Simulation summary

A neutral missing rubidium atom in RbZn4As3 (P4/mmm, no. 123) (relative to the pure elements, supercell of 32 atoms) was studied in DFT (r2SCAN), where its formation enthalpy equals 2.30 eV.

A (10-10) slab of Sc4RuCu2Ga (R-3m, no. 166) (slab thickness = 5.3 Å) was studied in hybrid DFT (HSE06) (remark: doubtful: it includes the strain energy of another functional's geometry), where its specific surface energy equals 1.66 J/m2.

The (11-20) surface of 6R-CaSi2 (R-3m) (7.7 Å film) was studied in MACE-MPA-0 (machine-learned potential), where its specific surface energy equals 0.87 J/m2.

Within DFT (LDA), a neutral platinum interstitial in Ca3Pt2Ge3 (P2_1/m, no. 11) (relative to the pure elements, supercell of 32 atoms) (remark: doubtful: it includes the strain energy of another functional's geometry) is found to have a formation enthalpy of 0.16 eV.

Fluorine incorporated on the oxygen sublattice (site 4 of 4) in YLuTa2O8 (C2, no. 5) (doped with 6.25% fluorine) was studied in PBE0@PBE, where its computed maximum gap around the Fermi energy equals 4.374 eV, its computed occupied-unoccupied gap equals 2.110 eV, its net spin magnetisation per cell equals 1 Bohr magnetons and its largest on-site spin moment equals 0.573 Bohr magnetons.

TiNi3Al6 (Amm2, no. 38) was studied in MACE-MPA-0 (machine-learned potential), where its G_VRH equals 40.26 GPa, its Hill Young's modulus EH equals 109.2 GPa, its ω_max(Γ) of the simulation cell equals 350.9 1/cm, its Voigt-Reuss-Hill Poisson ratio ν_VRH equals 0.356, its isotropic aggregate VP equals 6.196 km/s and its shear sound speed (polycrystalline) equals 2.931 km/s.

Within DFT (PBEsol), a (100) slab of D022-TiNi3 (slab thickness = 3.5 Å) is found to have a specific surface energy of 2.69 J/m2.

Within DFT (r2SCAN), In5As3S3 (Pm, no. 6) is found to have a cell parameter a of 4.188 angstrom, a unit cell dimension b of 12.53 angstrom and a lattice constant c of 5.998 angstrom.